DFT results

- ScZrSi (scandium zirconium silicide) (space group P4/nmm, tetragonal), (100) slab, 8.0 Å slab: SOGGA (remark: doubtful: it includes the strain energy of another functional's geometry) E<sub>surf</sub> 1.7 J m-2
- intermetallic WRu<sub>3</sub> (100) surface (space group I4/mmm, tetragonal), 3.8 Å slab: DFT (r2SCAN) E<sub>surf</sub> 3.2 J m-2
- CaAgAsO<sub>4</sub> (100) surface (space group I-4, tetragonal), 8.4 Å slab: DFT (r2SCAN) (remark: doubtful: it includes the strain energy of another functional's geometry) E<sub>surf</sub> 0.6 J m-2
- intermetallic MoRhCo<sub>2</sub> (11-20) surface (space group P3m1, trigonal), 5.3 Å slab: DFT (PBEsol) E<sub>surf</sub> 2.7 J m-2
- Sc<sub>2</sub>Rh<sub>4</sub>Pt<sub>2</sub>B (scandium rhodium platinum boride) (space group I4/mmm, tetragonal), (101) slab, 9.2 Å slab: DFT (PBEsol) E<sub>surf</sub> 2.3 J m-2
- MgSnP (magnesium tin phosphide) (space group P4/nmm, tetragonal), (100) slab, 8.8 Å slab: DFT-LDA (remark: doubtful: it includes the strain energy of another functional's geometry) E<sub>surf</sub> 0.6 J m-2
- IrCo5 (space group P-62m), (10-10) surface, 3.8 Å film: DFT (r2SCAN) E<sub>surf</sub> 2.4 J m-2
- PtCuGa4 (space group P4/mmm), (101) surface, 6.7 Å film: DFT (PBEsol) E<sub>surf</sub> 1.0 J m-2
- intermetallic Zr<sub>2</sub>ZnAl (010) surface (space group Amm2, orthorhombic), 5.0 Å slab: hybrid DFT (HSE06) (remark: doubtful: it includes the strain energy of another functional's geometry) E<sub>surf</sub> 1.8 J m-2
- BaMgAsH (space group P4/nmm), (101) surface, 11.9 Å film: PET-OMat-S (machine-learned potential) E<sub>surf</sub> 0.6 J m-2
- KNaHg<sub>2</sub>Br<sub>6</sub> (potassium sodium mercury bromide) (space group R-3, rhombohedral), (11-20) slab, 7.1 Å slab: DFT (PBEsol) (remark: doubtful: the cells may differ in a second way, such as a distortion that only some of them made, so their differences needn't come from the stated change) E<sub>surf</sub> 0.1 J m-2
- KZn4P3 (space group R-3m), (11-20) surface, 8.0 Å film: MACE-MPA-0+D3(BJ) (machine-learned potential) E<sub>surf</sub> 0.8 J m-2
- La8AgCu2 (space group C2/m), (110) surface, 9.9 Å film: DFT (r2SCAN) E<sub>surf</sub> 0.9 J m-2
- Pd2Te3 (space group R-3), (11-20) surface, 10.6 Å film: BEEF-vdW (remark: doubtful: it includes the strain energy of another functional's geometry) E<sub>surf</sub> 0.4 J m-2
- intermetallic TiNb<sub>4</sub> (100) surface (space group C2/m, monoclinic), 13.4 Å slab: WC (remark: doubtful: it includes the strain energy of another functional's geometry) E<sub>surf</sub> 2.6 J m-2
- Mg<sub>2</sub>SeTe (110) surface (space group P4/mmm, tetragonal), 17.1 Å slab: hybrid DFT (HSE06) E<sub>surf</sub> 0.2 J m-2
- intermetallic FePd<sub>6</sub>Au<sub>5</sub> (010) surface (space group Cmmm, orthorhombic), 11.9 Å slab: hybrid DFT (HSE06) (remark: doubtful: it includes the strain energy of another functional's geometry) E<sub>surf</sub> 1.2 J m-2
- thallium bromide (10-10) surface (space group P6<sub>3</sub>/mmc, hexagonal), 11.6 Å slab: DFT (r2SCAN) E<sub>surf</sub> 0.1 J m-2
- magnesium ditelluride (010) surface (space group Pnnm, orthorhombic), 10.6 Å slab: DFT (PBEsol) E<sub>surf</sub> 0.4 J m-2
- Pd<sub>4</sub>P (palladium phosphide) (space group I4<sub>1</sub>/a, tetragonal), (110) slab, 5.4 Å slab: r2SCAN+rVV10 E<sub>surf</sub> 1.7 J m-2
- barium hexafluoronickelate(IV) (space group R-3m, rhombohedral), (11-20) slab, 7.3 Å slab: DFT (r2SCAN) E<sub>surf</sub> 0.3 J m-2
- barium zirconate (10-10) surface (space group R-3c, rhombohedral), 5.1 Å slab: DFT (r2SCAN) E<sub>surf</sub> 1.3 J m-2
- Mg<sub>2</sub>HgS<sub>3</sub> (magnesium mercury sulfide) (space group Fdd2, orthorhombic), (010) slab, 12.1 Å slab: PET-OMat-S (machine-learned potential) E<sub>surf</sub> 0.4 J m-2
- WTi<sub>2</sub>O<sub>6</sub> (tungsten titanium oxide) (space group P-31m, trigonal), (10-10) slab, 17.2 Å slab: DFT (r2SCAN) E<sub>surf</sub> 1.5 J m-2
- intermetallic Au<sub>3</sub>Zn (11-20) surface (space group P-6m2, hexagonal), 5.8 Å slab: DFT (PBEsol) E<sub>surf</sub> 1.1 J m-2
- MoPd5 (space group Cmmm), (010) surface, 17.4 Å film: PET-MAD-S 1.6 (machine-learned potential) E<sub>surf</sub> 1.5 J m-2
- intermetallic Fe<sub>2</sub>Ir<sub>5</sub>Ni<sub>2</sub> (001) surface (space group C2/m, monoclinic), 11.1 Å slab: PET-OMat-S (machine-learned potential) (remark: not the ground state) E<sub>surf</sub> 2.5 J m-2
- CaPt<sub>2</sub>AlGe (calcium platinum aluminum germanide) (space group P4/nmm, tetragonal), (100) slab, 8.2 Å slab: hybrid DFT (HSE06) (remark: doubtful: it includes the strain energy of another functional's geometry) E<sub>surf</sub> 1.1 J m-2
- intermetallic Zr<sub>3</sub>Zn<sub>4</sub>In<sub>2</sub> (010) surface (space group C2/m, monoclinic), 6.6 Å slab: PET-OMat-S (machine-learned potential) E<sub>surf</sub> 1.2 J m-2
- epsilon-dititanium nitride (101) surface (space group P4<sub>2</sub>/mnm, tetragonal), 7.7 Å slab: hybrid DFT (HSE06) (remark: doubtful: it includes the strain energy of another functional's geometry) E<sub>surf</sub> 2.8 J m-2
- intermetallic CoAgAl<sub>2</sub> (11-20) surface (space group P-3m1, trigonal), 8.5 Å slab: EAM (force field) E<sub>surf</sub> 1.2 J m-2
- IrCoGe<sub>4</sub> (iridium cobalt germanide) (space group P4/mmm, tetragonal), (101) slab, 13.3 Å slab: hybrid DFT (HSE06) (remark: doubtful: it includes the strain energy of another functional's geometry) E<sub>surf</sub> 1.0 J m-2